Within PBEsol on rescaled r²SCAN geometries, F trapped at a vacancy in Hf (space group P63/mmc) (remark: not checked against measurements) is found to have a log₁₀(N_vac/N_host) for a trapped F fraction of 0.5 at T = 100 °C of -10.2, a log₁₀(N_vac/N_host) for a trapped F fraction of 0.5 at T = 400 °C of -6.0 and a log₁₀(N_vac/N_host) for a trapped F fraction of 0.5 at T = 800 °C of -4.1.